{"formula": "Pmmn CuTe(001) on P-3m1 Mg3Sb2(0001)", "xc": "r2SCAN+rVV10 with HSE06 band edges", "remark": "this method failed a lab check: a barrier's change between two metals on one substrate", "φBn [eV]": 0.817, "φBp [eV]": -0.299}
{"formula": "Fm-3m TiN(100) on R-3m B6As(10-11)", "xc": "r2SCAN+rVV10 with HSE06 band edges", "remark": "this method failed a lab check: a barrier's change between two metals on one substrate", "φBn [eV]": 2.04, "φBp [eV]": 1.35}
{"formula": "Cmmm BiTi8O7(010) on Fm-3m Cu(111)", "xc": "r2SCAN+rVV10", "work of separation W_sep [J/m²]": 1.98, "shortest distance across the interface [angstrom]": 2.56, "contact potential difference (CPD) [eV]": -1.68}
{"formula": "film of hexagonal NbB₂ (0001) on trigonal CaZn₂P₂ (0001)", "xc": "r2SCAN+rVV10 with HSE06 band edges", "remark": "this method failed a lab check: a barrier's change between two metals on one substrate", "φBn [eV]": 0.605, "φBp [eV]": 0.891}